Crystal & Symmetry & Case & Functional & Remark & Result \\
\hline
ZnInGaO4 & R3m & Sn on Ga's site, ordered model, charge +1, no free-carrier scattering, 1e20 defects/cm³ & r²SCAN + T-matrix and Boltzmann transport & this method missed its lab check on dopants that give free carriers; the defect's scattering is probably a little low; the real, disordered material conducts heat much less well & average inverse relaxation time for phonon-defect scattering at 1.5 THz 0.76 ns⁻¹ \\
α-Ga2O3 & R-3c & P on O's site, charge +5, P relaxed off the site, like an interstitial beside a vacancy, no free-carrier scattering, 1e20 defects/cm³ & PBEsol (partly with r²SCAN force constants) + T-matrix and Boltzmann transport & the same calculation in r2SCAN missed its lab check on dopants that give free carriers; the defect's scattering is probably a little low & average inverse relaxation time for phonon-defect scattering at 1.5 THz 31 ns⁻¹; average inverse relaxation time for phonon-defect scattering at 2 THz 150 ns⁻¹; average inverse relaxation time for phonon-defect scattering at 3 THz 340 ns⁻¹; average inverse relaxation time for phonon-defect scattering at 4 THz 230 ns⁻¹; average inverse relaxation time for phonon-defect scattering at 6 THz 250 ns⁻¹; average inverse relaxation time for phonon-defect scattering at 8 THz 260 ns⁻¹ \\